Calculated properties

When Ga4Al3As7 (P1) is calculated with SevenNet-0+D3(BJ) (machine-learned potential), the aggregate shear-wave velocity V_S is 2.548 km/s and the elastic-constant Debye temperature T_D is 299.0 K.

When BFe₆Si₂ (No. 189) is calculated with r2SCAN meta-GGA, the aggregate shear-wave velocity V_S is 3.881 km/s and the elastic-constant Debye temperature T_D is 584.2 K.

We ran r2SCAN meta-GGA on MnNi6Cu (P4/mmm) and found that its aggregate shear-wave velocity V_S is 3.224 km/s and its elastic-constant Debye temperature T_D is 482.7 K.

When the Mn-Fe-Co-Ga compound MnFeCo₄Ga₂ (No. 160) (ordered, space group R3m, 75% unlike pairs) is calculated with MACE-MPA-0 (machine-learned potential), the aggregate shear-wave velocity V_S is 3.247 km/s and the elastic-constant Debye temperature T_D is 472.6 K.

We ran r2SCAN meta-GGA on calcium cadmium telluride (Ca₂CdTe₃) (No. 71) and found that its aggregate shear-wave velocity V_S is 2.118 km/s and its elastic-constant Debye temperature T_D is 222.9 K.

We ran DFT (PBEsol) on Cd4S3Te (Pm) and found that its aggregate shear-wave velocity V_S is 1.739 km/s and its elastic-constant Debye temperature T_D is 194.9 K.

When the Zr-Pt-Ni-Pd compound ZrPtNi₃Pd (No. 9) is calculated with EAM (force field), the aggregate shear-wave velocity V_S is 2.218 km/s and the elastic-constant Debye temperature T_D is 310.2 K.

We ran EAM (force field) on the Zr-Ti-Co-Cu compound Zr₂TiCo₃Cu₆ (No. 63) (remark: doubtful: it relaxed to a cell whose proportions differ from the given one's by over 8%) and found that its aggregate shear-wave velocity V_S is 1.737 km/s and its elastic-constant Debye temperature T_D is 247.3 K.

We ran SevenNet-l3i5 (machine-learned potential) on copper mercury gallium sulfide (CuHg₂GaS₄) (No. 40) and found that its aggregate shear-wave velocity V_S is 1.809 km/s and its elastic-constant Debye temperature T_D is 213.8 K.

When fcc silver is calculated with r2SCAN meta-GGA, the aggregate shear-wave velocity V_S is 1.688 km/s and the elastic-constant Debye temperature T_D is 219.0 K. In experiments on Ag (Fm-3m), the transverse speed of sound is 1610 m/s, or 1.61 km/s (298 K) and the Debye temperature is 220 K (fcc).

When the Zr-Ru-Co-Ga compound ZrRuCoGa (No. 111) is calculated with MACE-MPA-0 (machine-learned potential), the aggregate shear-wave velocity V_S is 3.104 km/s and the elastic-constant Debye temperature T_D is 420.0 K.

When lanthanum bismuth telluride (La₂BiTe) (No. 67) is calculated with PET-OMat-S (machine-learned potential), the aggregate shear-wave velocity V_S is 1.781 km/s and the elastic-constant Debye temperature T_D is 180.1 K.

When vanadium nickel silicide (VNi₂Si₃) (No. 122) is calculated with SevenNet-l3i5 (machine-learned potential), the aggregate shear-wave velocity V_S is 2.651 km/s and the elastic-constant Debye temperature T_D is 377.1 K.

We ran PET-OMat-S (machine-learned potential) on Cu₂GeS₃TeZn (No. 39) and found that its aggregate shear-wave velocity V_S is 2.388 km/s and its elastic-constant Debye temperature T_D is 288.0 K.

We ran DFT (PBEsol) on the Mn-Pt-Pd-Ni compound Mn₂PtPdNi₂ (No. 123) and found that its aggregate shear-wave velocity V_S is 2.395 km/s and its elastic-constant Debye temperature T_D is 341.2 K.

When the Cr-Pt compound CrPt₅ (No. 123) is calculated with r2SCAN meta-GGA, the aggregate shear-wave velocity V_S is 2.079 km/s and the elastic-constant Debye temperature T_D is 281.8 K.

When CoFeGa₂Ir₂Mn₂ (No. 115) is calculated with DFT (PBEsol), the aggregate shear-wave velocity V_S is 2.590 km/s and the elastic-constant Debye temperature T_D is 373.4 K.

We ran DFT (PBEsol) on CdZn3S3Se (Cm) and found that its aggregate shear-wave velocity V_S is 2.370 km/s and its elastic-constant Debye temperature T_D is 285.2 K.

We ran SevenNet-l3i5 (machine-learned potential) on BaSr2MgTe4 (P-1) and found that its aggregate shear-wave velocity V_S is 1.741 km/s and its elastic-constant Debye temperature T_D is 174.4 K.

When thallium silver cadmium sulfide (TlAgCdS₂) (No. 13) is calculated with r2SCAN meta-GGA, the aggregate shear-wave velocity V_S is 1.121 km/s and the elastic-constant Debye temperature T_D is 126.7 K.

When AlAs₂Ga₂P (No. 156) is calculated with DFT (PBEsol), the aggregate shear-wave velocity V_S is 3.153 km/s and the elastic-constant Debye temperature T_D is 372.8 K.

We ran r2SCAN meta-GGA on AsAuO₆Sr₂ (No. 12) and found that its aggregate shear-wave velocity V_S is 2.511 km/s and its elastic-constant Debye temperature T_D is 355.2 K.

When magnesium cadmium zinc oxide (MgCd₂Zn₂O₅) (No. 21) is calculated with MACE-MPA-0 (machine-learned potential), the aggregate shear-wave velocity V_S is 2.333 km/s and the elastic-constant Debye temperature T_D is 324.7 K.

When CeFe2Al3 (P6/mmm) is calculated with DFT (PBEsol) (remark: not the ground state), the aggregate shear-wave velocity V_S is 3.298 km/s and the elastic-constant Debye temperature T_D is 432.4 K.

We ran DFT (PBEsol) on As₂BIn₃Sb₂ (No. 25) and found that its aggregate shear-wave velocity V_S is 1.962 km/s and its elastic-constant Debye temperature T_D is 218.5 K.

When La2SbSe (Fd-3m) is calculated with PET-OMat-S (machine-learned potential), the aggregate shear-wave velocity V_S is 2.169 km/s and the elastic-constant Debye temperature T_D is 227.5 K.

We ran r2SCAN meta-GGA on BrCu₃I₂ (No. 44) and found that its aggregate shear-wave velocity V_S is 1.627 km/s and its elastic-constant Debye temperature T_D is 184.5 K.

When the Sc-Co-Cu compound Sc₄CoCu₃ (No. 123) is calculated with HSE06 hybrid DFT, the aggregate shear-wave velocity V_S is 2.956 km/s and the elastic-constant Debye temperature T_D is 379.8 K.

We ran DFT (PBEsol) on YScTl2S4 (P2/m) and found that its aggregate shear-wave velocity V_S is 2.298 km/s and its elastic-constant Debye temperature T_D is 264.9 K.

We ran DFT (PBEsol) on CaZnV2O7 (C2) and found that its aggregate shear-wave velocity V_S is 2.659 km/s and its elastic-constant Debye temperature T_D is 378.8 K.

We ran DFT (PBEsol) on cesium thallium tantalum selenide (CsTl₂TaSe₄) (No. 121) (remark: doubtful) and found that its aggregate shear-wave velocity V_S is 0.976 km/s and its elastic-constant Debye temperature T_D is 102.1 K.

We ran HSE06 hybrid DFT on PtZn (Pmmn) and found that its aggregate shear-wave velocity V_S is 1.874 km/s and its elastic-constant Debye temperature T_D is 256.7 K.